Q: What does r2SCAN meta-GGA give for Na2MgGeO4 (I-4)?
A: The net moment is 0.00 μB per atom.

Q: What does r2SCAN meta-GGA give for MnMoN2 (#160)?
A: The net moment is 0.00 μB per atom.

Q: What does r2SCAN+rVV10 give for Lu2PtCO2 (Immm)?
A: The net moment is 0.00 μB per atom.

Task: estimate the r2SCAN+rVV10 result for ScZn3 (#194).
Answer: net moment 0.00 μB per atom

Q: What does r2SCAN+rVV10 give for HgZnSe2 (#122)?
A: The net moment is 0.00 μB per atom.

Q: What does r2SCAN meta-GGA give for Rb2U2O7 (#14)?
A: The net moment is 0.00 μB per atom.

Q: What does DFT (PBE) give for Th2Cu (I4/mcm)?
A: The net moment is 0.00 μB per atom.

Q: What does r2SCAN meta-GGA give for Rb3Co2H9 (P-3m1)?
A: The net moment is 0.00 μB per atom.

Q: What does r2SCAN meta-GGA give for Zr5Ir3H (#193)?
A: The net moment is 0.00 μB per atom.

Task: estimate the r2SCAN meta-GGA result for Be2SiP3 (#44).
Answer: net moment 0.00 μB per atom

Q: What does r2SCAN meta-GGA give for LaYO2Te (#63)?
A: The net moment is 0.00 μB per atom.

Q: What does r2SCAN meta-GGA give for CsLiWO4 (#216)?
A: The net moment is 0.00 μB per atom.

Q: What does r2SCAN meta-GGA give for RbInMo2O8 (#147)?
A: The net moment is 0.00 μB per atom.

Task: estimate the r2SCAN meta-GGA result for NbOCl3·H2O (#4).
Answer: net moment 0.00 μB per atom

Task: estimate the r2SCAN meta-GGA result for TaO3 (Pm-3m).
Answer: net moment 0.25 μB per atom

Task: estimate the r2SCAN+rVV10 result for PdSeCl (#131).
Answer: net moment 0.00 μB per atom